- Cl2FSn [I4/mmm, No. 139], at 4 GPa: r2SCAN meta-GGA volume 27 Å³ per atom
- SrAuNiBiSb [P4/nmm]: DFT (PBEsol) reflectance at 589 nm 46.10 %, extinction coefficient at 589 nm 2.518, refractive index at 193 nm 1.229, extinction coefficient at 193 nm 1.959
- Zr6CrAs2 [P-62m], at 15 GPa: SevenNet-0 (machine-learned potential) volume 18 Å³ per atom
- Cl6MnTi [R-3, No. 148], +3.38% shear strain between [11-20] and [0001]: HSE06 hybrid DFT largest spin moment on one atom 4.573 μB, energy relative to the unstrained cell 1.903 meV/atom, shear stress 0.758 GPa